Simulation summary

Calculations on the surface reaction CH₃CH₂I_ads → C₂H₅_ads + I_ads on Mo(110) with 2.9 × 10¹⁴ cm⁻² of preadsorbed (CH₃)₃CN (A = 1.75 nm²) with RPBE//rev-vdW-DF2 (remark: the clean surface's cell may differ in width) yield a ΔE_TS relative to the clean surface (gas-phase reference for both) of 1.31 eV. With RPBE//rev-vdW-DF2, we obtain for the reaction CH3CH2OH* → CH2CH2OH* + H* on Ru(0001) precovered with 1.9 chd per nm² (1.59 nm² cell, chd: 1,3-cyclohexadiene) (remark: the clean surface's cell may differ in width) a ΔE_TS relative to the clean surface (gas-phase reference for both) of 0.52 eV.